Compound  Case  Method  Remark  Initial-state chemical shift of the Zn 1s binding energy from its mean in the defect-free film [eV]  Defect-induced initial-state shift in the Zn 1s binding energy of the same atom [eV]
amorphous multicomponent oxide with In, Ga and Zn cations in a mole ratio of 1:1:2  Zn atom (bonded to 4 O; 3.43 Å from the defect) at interstitial H (charge -1; as H on metal; nearest metals Zn at 1.7 Å, In at 1.9 Å, Zn at 2.7 Å, Ga at 2.9 Å and Zn at 3.4 Å)  r2SCAN meta-GGA  not checked against measurements; a learned potential made the glass; usually not the lowest form at this charge; includes a lasting rearrangement of the glass; without the cell's charged background, about 0.2 eV higher per unit of positive charge; with the core hole its sign may differ  -0.28  0.02
a-InGaZnO4  Zn atom (bonded to 4 O; to 5 O without the defect; 2.42 Å from the defect) at an O vacancy holding one H (charge -1; as H on metal; the missing O was bonded to 1 In, 2 Ga and 1 Zn; nearest metals Ga at 1.8 Å, Ga at 2.1 Å, In at 2.3 Å, Zn at 2.4 Å and In at 3.7 Å)  r2SCAN meta-GGA  not checked against measurements; a learned potential made the glass; metals trap two of the electrons, and in HSE06 such forms are almost never as stable as charge +1; without the cell's charged background, about 0.2 eV higher per unit of positive charge; with the core hole its sign may differ  -0.02  0.26
amorphous multicomponent oxide with In, Ga and Zn cations in a mole ratio of 1:3:6  Zn atom (bonded to 3 O; to 4 O without the defect; 1.87 Å from the defect) at an O vacancy (charge 0; the missing O was bonded to 1 Ga and 3 Zn; nearest metals Ga at 1.6 Å, Zn at 1.6 Å, Zn at 1.9 Å, Zn at 2.5 Å and Zn at 3.3 Å)  r2SCAN meta-GGA  not checked against measurements; a learned potential made the glass; with the core hole its sign may differ  0.67  0.78
amorphous multicomponent oxide with In, Ga and Zn cations in a mole ratio of 3:1:2  Zn atom (bonded to 5 O; to 4 O without the defect; 3.56 Å from the defect) at an O vacancy holding two H (charge 0; as two H on metals; the missing O was bonded to 1 In, 1 Ga and 2 Zn; nearest metals Zn at 1.9 Å, Ga at 1.9 Å, Zn at 2.2 Å, In at 2.8 Å and Ga at 3.4 Å)  r2SCAN meta-GGA  not checked against measurements; a learned potential made the glass; with the core hole its sign may differ  -0.71  -0.63
amorphous Ga-Zn-O with Ga:Zn = 1:5  Zn atom (with a share of the trapped electrons; neighbours O at 1.95, 1.97 and 2.16 Å; nearest metal Zn at 2.55 Å; 1.59 Å from the defect) at an O vacancy (charge 0; the missing O was bonded to 4 Zn; nearest metals Zn at 1.6 Å, Zn at 1.7 Å, Zn at 1.7 Å, Zn at 1.9 Å and Zn at 3.7 Å)  r2SCAN meta-GGA  not checked against measurements; a learned potential made the glass; with the core hole its sign may differ  1.16  1.34
amorphous Ga-Zn-O with Ga:Zn = 1:2  Zn atom (bonded to 4 O; 3.66 Å from the defect) at an O vacancy (charge +2; the missing O was bonded to 1 Ga and 3 Zn; nearest metals Ga at 2.1 Å, Zn at 2.2 Å, Zn at 2.4 Å, Zn at 3.1 Å and Zn at 3.1 Å)  r2SCAN meta-GGA  not checked against measurements; a learned potential made the glass; without the cell's charged background, about 0.2 eV higher per unit of positive charge; with the core hole its sign may differ  0.15  0.29
amorphous In-Zn oxide (In:Zn = 1:3)  Zn atom (bonded to 4 O; 3.52 Å from the defect) at an O vacancy (charge +2; the missing O was bonded to 2 In and 2 Zn; nearest metals In at 2.1 Å, Zn at 2.6 Å, Zn at 2.6 Å, In at 2.7 Å and Zn at 3.2 Å)  r2SCAN meta-GGA  not checked against measurements; a learned potential made the glass; includes a lasting rearrangement of the glass; without the cell's charged background, about 0.2 eV higher per unit of positive charge; with the core hole its sign may differ  -0.31  -0.27
amorphous In-Zn oxide (In:Zn = 1:5)  Zn atom (bonded to 4 O; 3.73 Å from the defect) at an O vacancy holding two H (charge 0; as two H on metals; the missing O was bonded to 3 In; nearest metals In at 2.0 Å, In at 2.3 Å, In at 2.8 Å, Zn at 3.5 Å and Zn at 3.6 Å)  r2SCAN meta-GGA  not checked against measurements; a learned potential made the glass; with the core hole its sign may differ  0.34  0.13